Q: What does scalar-relativistic LDA give for the B–Ga pair (neutral atoms, isolated) (zero of energy at infinitely separated atoms, lowest electronic state obtained) (remark: not checked against measurements)?
A: The interaction energy (0.1 Å apart) is 10842.9 eV, the interaction energy (0.125 Å apart) is 7522.8 eV, the interaction energy (0.15 Å apart) is 5444.0 eV, the interaction energy (0.2 Å apart) is 3087.2 eV, the interaction energy (0.25 Å apart) is 1903.4 eV and the interaction energy (0.3 Å apart) is 1259.8 eV.

Q: What does DFT-r2SCAN give for an O atom (bonded to 2 In and 1 Zn; 2.58 Å from the defect) at interstitial H (charge -1; as H on metal; nearest metals Zn at 1.6 Å, Zn at 1.8 Å, In at 2.7 Å, Zn at 3.2 Å and Zn at 3.6 Å) in amorphous InGaZnO4 cooled from the melt at 270 K/ps (remark: not checked against measurements; a learned potential made the glass; the structure isn't a minimum in HSE06; usually not the lowest form at this charge; without the cell's charged background, about 0.2 eV higher per unit of positive charge; with the core hole its sign may differ)?
A: The initial-state O 1s binding-energy shift (relative to its element's mean in the defect-free film) is -0.55 eV and the initial-state O 1s binding-energy shift (relative to the same atom without the defect) is -0.68 eV.

Q: What does r²SCAN+rVV10 give for a polar orthorhombic ZrO2(111) thin film (space group Pca2_1) with iridium (111) top and bottom electrodes shorted together (6 cation planes thick, fcc Ir strained to fit the film, abrupt single-domain model, polarization counted from cubic fluorite, at the interface that the polarization points toward) (remark: not checked against measurements)?
A: The distance from the film's outermost cations to the electrode's first plane is 2.76 Å, the buckling of the electrode's first plane is 0.17 Å, the Bader charge of the nearer half of the electrode is -1.38 e/nm², the mean Bader charge of the film's outermost O is -1.24 e and the greatest height of the film's O beyond its outermost cations is 0.78 Å.

Q: What does DD-RSH-CAM give for Hf replacing Al (HfAl) in ordered In0.125Al0.875N (space group Cm) (alloy with ordered site occupancy, 4b crystallographic site with 4 adjacent nitrogen atoms, 1.89 Å away on average) (remark: a lower state may be missing; spin-orbit coupling matters here, and is left out; less sure for a partly filled d or f shell; this method missed its lab check)?
A: The transition level above valence band (+1/0) is 4.91 eV and the transition level below conduction band (+1/0) is 0.32 eV.

Q: What does transition-state theory on optB88-vdW//r²SCAN+rVV10 give for the reaction C2H3O2* + H2 → AcOH + H* at a full inhibitor layer of acetic acid (bound by AcOH → C2H3O2* + ½ H2; 6.7 per nm²) on bare (111) face of copper (supercell area 1.48 nm², p_gas = 10 Pa) (remark: r2SCAN+rVV10 missed its lab check on layers' densities and losses; a higher saddle may lie on the way; other bonds change too)?
A: The log10 of the net rate per site in s⁻¹, ignoring competing reactions (150 °C) is -7.1, the log10 of the net rate per site in s⁻¹, ignoring competing reactions (250 °C) is -5.2, the log10 of the net rate per site in s⁻¹, ignoring competing reactions (350 °C) is -4.0 and the log10 of the net rate per site in s⁻¹, ignoring competing reactions (450 °C) is -3.1.

Task: estimate the DFT-HSE06 result for Zr replacing B (ZrB) in cubic boron arsenide (space group F-43m) (remark: a further charge may be stable; this method missed its lab check).
Answer: highest stable charge 1 e and lowest stable charge 0.00 e

Task: estimate the HSE06-D3(BJ)//r²SCAN+rVV10 result for the reaction SiHCl3(g) → SiHCl2* + Cl* (dissociative adsorption; SiHCl2 goes to the Si atom and Cl to the Sb atom) at the two atoms of one dimer (bare Si and bare Sb) on otherwise hydrogen-terminated Si(001) 2x1 surface (surface cell area 2.36 nm²) (remark: not checked against measurements; other bonds change too; the surface rearranged as it relaxed).
Answer: reaction energy (from the separated reactants to the product) -0.23 eV

Q: What does scalar-relativistic Hartree-Fock give for the Ag–Ta pair (neutral atoms, isolated) (lowest-lying state found, classical elastic scattering, repulsive part of the interaction, vs. relative kinetic energy) (remark: not checked against measurements)?
A: The momentum-transfer cross section (at 100 eV) is 5.12 Å², the momentum-transfer cross section (at 300 eV) is 3.34 Å², the momentum-transfer cross section (at 1000 eV) is 1.98 Å² and the momentum-transfer cross section (at 3000 eV) is 1.12 Å².